Formula	Space group	Method	r2SCAN product of volumetric thermal expansion coefficient and isothermal bulk modulus at 300 K [MPa/K]
alpha-MnS	Fm$\bar{3}$m	r²SCAN	3.59
Ba(OH)2·H2O	Pm	r²SCAN+rVV10	3.38
polar orthorhombic HfO$_2$	Pca2$_1$	r²SCAN	4.31
NbLi$_2$O$_2$F	P6$_3$/mmc	r²SCAN	5.93